DFT results

## Mo(110), with half a layer of O in threefold hollows (2×1), reaction Ru(tmm)(CO)3 → RuC6H6O2* + CO* (Ru(tmm)(CO)3 = tricarbonyl(trimethylenemethane)ruthenium) at a full inhibitor layer of aniline (bound by aniline → C6H6N* + ½ H2; 3.9 per nm²), 1.82 nm² cell
rev-vdW-DF2//r2SCAN+rVV10 results
remark: not checked against measurements; the inhibitors move aside, over an unknown barrier
reaction energy from the separated reactants to the adsorbed products: 1.72 eV

## OH-terminated amorphous HfO2 (6.7 OH nm⁻²), reaction Hf(NMe2)4 → HfC8H24N4(H)* (in which the surface's O-H bond parts, with what it took from the surface in brackets; Hf(NMe2)4 = tetrakis(dimethylamido)hafnium) at a full inhibitor layer of 1-hexyne (bound by BuCCH + OH* → C6H9* + H2O; 5.0 per nm²), less one molecule per cell,, 1.19 nm² surface unit cell
optB88-vdW//r2SCAN+rVV10 results
remark: not checked against measurements; one patch of a glass that a learned potential made
reaction energy from the separated reactants to the adsorbed products: -1.09 eV

## Si(100)-(2×1), with one NH2 and one H on each dimer, and every NH2 on the same side of the row, reaction N-H* + Hf(NEtMe)4 → N-Hf(NEtMe)3* + HNEtMe (Hf(NEtMe)4 = tetrakis(ethylmethylamido)hafnium), 1.18 nm² cell
rev-vdW-DF2//r2SCAN+rVV10 results
remark: not checked against measurements
reaction energy from the separated reactants to the adsorbed products: -1.12 eV
overall reaction energy, separated reactants to separated products: -0.54 eV
by-product desorption energy: 0.58 eV

## amorphous MoO3 with 4.1 OH per nm² (a model of molybdenum's native oxide), reaction O-H* + Ru(tmm)(CO)3 → O-Ru(CO)3(tmm·H)* (Ru(tmm)(CO)3 = tricarbonyl(trimethylenemethane)ruthenium) at a full inhibitor layer of bis(dimethylamino)dimethylsilane (bound by SiMe2(NMe2)2 + H* → SiC4H12N* + C2H7N; 2.0 per nm²), less one molecule per cell,, 1.46 nm² cell
HSE06-D3(BJ)//r2SCAN+rVV10 results
remark: not checked against measurements; one patch of a glass that a learned potential made
reaction energy from the separated reactants to the adsorbed products: -1.24 eV

## amorphous Si3N4 with 4.3 NH2 and 4.3 NH per nm², reaction N-H* + Ru(acac)2(CO)2 → N-Ru(acac)(CO)2* + Hacac (Ru(acac)2(CO)2 = bis(acetylacetonato)dicarbonylruthenium), 2.33 nm² cell
rev-vdW-DF2//r2SCAN+rVV10 results
remark: not checked against measurements; its edge-sharing tetrahedra may be unusually reactive; one patch of a glass that a learned potential made; the slab has a lower form
reaction energy from the separated reactants to the adsorbed products: 0.14 eV
overall reaction energy, separated reactants to separated products: 1.06 eV
by-product desorption energy: 0.92 eV

## clean Cu(111), reaction C12H28NSi* + H2O → SiMe2(nOct)(NMe2) + OH* at a full inhibitor layer of (dimethylamino)dimethyl(octyl)silane (bound by SiMe2(nOct)(NMe2) → SiC12H28N* + ½ H2; 1.3 per nm²), 1.48 nm² surface unit cell
RPBE//r2SCAN+rVV10 results
remark: r2SCAN+rVV10 missed its lab check on layers' densities and losses
reaction energy from the separated reactants to the adsorbed products: -0.32 eV
overall reaction energy, separated reactants to separated products: -1.78 eV
overall energy change from isolated reactants to isolated products (with annealing of the surface): -1.85 eV
by-product desorption energy: -1.47 eV

## clean TiN(100), reaction C8H18O3P* + H2 → OctPO3H2 + H* at a full inhibitor layer of octylphosphonic acid (bound by OctPO3H2 → PC8H18O3* + ½ H2; 5.0 per nm²), 1.78 nm² surface unit cell
RPBE//r2SCAN+rVV10 results
remark: r2SCAN+rVV10 missed its lab check on layers' densities and losses
reaction energy from the separated reactants to the adsorbed products: 1.87 eV
overall reaction energy, separated reactants to separated products: 0.35 eV
by-product desorption energy: -1.52 eV

## disordered RuO2 on Ru(0001) with an OH density of 3.8 nm⁻² (ruthenium native-oxide model), reaction [C6H6N]* + MoCl5 → Cl* + [C6H6N]MoCl4 at a full inhibitor layer of aniline (bound by aniline + OH* → C6H6N* + H2O; 3.8 per nm²), 1.57 nm² surface unit cell
optB88-vdW//r2SCAN+rVV10 results
remark: not checked against measurements; its electronic state is in doubt; one patch of a glass that a learned potential made
overall reaction energy, separated reactants to separated products: 0.10 eV

## amorphous SiO2 with 4.1 F per nm², reaction RuCp2 → Ru(C5H5)* + C5H5* (opening one of the surface's Si-O bonds; RuCp2 = bis(cyclopentadienyl)ruthenium), 1.45 nm² cell
r2SCAN+rVV10 results
remark: not checked against measurements; one patch of a glass that a learned potential made; the slab has a lower form
reaction energy from the separated reactants to the adsorbed products: 2.66 eV

## clean NiSi(010) facet (space group No. 62 in the Pnma setting, shortest lattice vector b), reaction MoO2Cl2 → MoO2Cl* + Cl* at a full inhibitor layer of butanethiol (bound by BuSH → C4H9S* + H*; 4.4 per nm²), less one molecule per cell,, 1.13 nm² surface unit cell
rev-vdW-DF2//r2SCAN+rVV10 results
remark: not checked against measurements; the reference layer relaxed to a lower form; the slab has a lower form
reaction energy from the separated reactants to the adsorbed products: -2.26 eV

## Co(0001), with a full layer of H in fcc hollows, reaction Ru(EtCp)2 → Ru(EtCp)* + EtCp* (Ru(EtCp)2 = bis(ethylcyclopentadienyl)ruthenium), 0.84 nm² cell
rev-vdW-DF2//r2SCAN+rVV10 results
remark: not checked against measurements
reaction energy from the separated reactants to the adsorbed products: 0.69 eV

## clean W(110), reaction HfCp(NMe2)3 → C11H22HfN3* + H* (by C-H scission; HfCp(NMe2)3 = (cyclopentadienyl)tris(dimethylamido)hafnium) at a full inhibitor layer of aniline (bound by aniline → C6H6N* + ½ H2; 2.7 per nm²), less one molecule per cell,, 1.48 nm² surface unit cell
optB88-vdW//r2SCAN+rVV10 results
remark: not checked against measurements
reaction energy from the separated reactants to the adsorbed products: -1.71 eV